DFT results

HSEsol gives an orthorhombic WAg(110) slab [#67] (slab thickness = 10.3 Å) a calculated E_g of 0.00 eV.